Calculated properties

BPSG with an atomic ratio B:P:Si = 3:2:14 (modeled as Si28B6P4O75), reaction P-O + HBr → P-Br + H-O of one molecule with one P-O bond, at one 1.58 Å bond picked as typical, with the attacked P bonded to 4 O, and the leaving O to 1 B and 1 P at an angle of 140° to the bond, in the product
functional: r2SCAN+rVV10
remark: the glass is a bond-switching model; other bonds change too
partial charge of the attacked phosphorus from Bader analysis: 3.40 e
QTAIM charge of the leaving O atom: -1.43 e
Bader effective charge of the Br atom originating from the molecule: -0.35 e
Bader charge on the transferred H atom: 0.64 e